r2SCAN predicts that a Zn atom (bonded to 4 O; 3.03 Å from the defect) at interstitial H (charge +1; as a hydroxyl; nearest metals In at 2.4 Å, In at 2.6 Å, Zn at 2.8 Å, Zn at 2.8 Å and Ga at 2.8 Å) in amorphous InGaZnO4 generated with a cooling rate of 270 K/ps (remark: not checked against measurements; a learned potential made the glass; without the cell's charged background, about 0.2 eV higher per unit of positive charge; with the core hole its sign may differ) has an initial-state Zn 1s binding-energy shift (relative to its element's mean in the defect-free film) of 0.03 eV and an initial-state Zn 1s binding-energy shift (relative to the same atom without the defect) of 0.10 eV.

r2SCAN gives a Zn atom (bonded to 4 O; 3.79 Å from the defect) at an O vacancy holding one H (charge -1; as H on metal; the missing O was bonded to 1 In and 3 Zn; nearest metals Zn at 2.0 Å, Zn at 2.1 Å, Zn at 2.4 Å, In at 2.5 Å and Zn at 3.1 Å) in amorphous In-Zn mixed oxide with a molar In-to-Zn ratio of 1:3 (remark: not checked against measurements; a learned potential made the glass; it may ionize in a larger cell; metals trap two of the electrons, and in HSE06 such forms are almost never as stable as charge +1; includes a lasting rearrangement of the glass; without the cell's charged background, about 0.2 eV higher per unit of positive charge; with the core hole its sign may differ) an initial-state Zn 1s binding-energy shift (relative to its element's mean in the defect-free film) of -0.03 eV and an initial-state Zn 1s binding-energy shift (relative to the same atom without the defect) of 0.12 eV.

r2SCAN gives a Zn atom (bonded to 4 O; 3.72 Å from the defect) at interstitial H (charge -1; as a hydroxyl; nearest metals In at 2.7 Å, In at 2.7 Å, In at 2.9 Å, In at 3.1 Å and Zn at 3.1 Å) in amorphous In-Zn oxide (In:Zn = 1:1) (remark: not checked against measurements; a learned potential made the glass; it may ionize in a larger cell; metals trap two of the electrons, and in HSE06 such forms are almost never as stable as charge +1; includes a lasting rearrangement of the glass; without the cell's charged background, about 0.2 eV higher per unit of positive charge; with the core hole its sign may differ) an initial-state Zn 1s binding-energy shift (relative to its element's mean in the defect-free film) of 0.20 eV and an initial-state Zn 1s binding-energy shift (relative to the same atom without the defect) of 0.03 eV.